{"formula": "Ni3Si", "sg": "Pm-3m", "case": "dissolved Ga, rich limits set by the pure elements or spontaneous vacancies, ignoring other compounds", "xc": "PBEsol on r2SCAN geometries", "remark": "the same calculation in r2SCAN missed its lab check; this route is in doubt", "equilibrium activation energy Q for diffusion via Ni vacancies in the Ni-rich limit, measured from its lowest-energy site [eV]": 4.07, "equilibrium activation energy for diffusion by the Ni vacancy mechanism, relative to its most stable site (Si-rich limit) [eV]": 1.87}